Simulation summary

Co2AlGa3 intermetallic in Pn-3m was studied in HSE (remark: doubtful: it includes the strain energy of another functional's geometry), where its energy of mixing from CoAl2 and CoGa2 in the Fm-3m structure equals -3.871 meV/atom.